DFT results

We ran PBE+D3 on the CdSb-type ZnAs(001) surface (film 7.6 angstroms in thickness) and found that its ionization energy is 4.75 eV.
We ran r²SCAN on an isolated sheet of Mo1 Nb1 Se4 (Pmmn) (4-layer) and found that its vacuum work function is 5.69 eV.
When Cr1 La4 O12 W1 (Amm2) is calculated with PET-MAD-S 1.6 (machine-learned potential) (remark: doubtful: the cell and its end members may not have kept one structure), the enthalpy of mixing ΔH_mix from the I-42m end members La₂CrO₆ and La₂WO₆ is 5.308 meV per atom.
We ran r²SCAN on ordered Mg₀.₇₅Cd₀.₂₅O (Pm-3m) and found that its V/N is 10.6 Å³ per atom.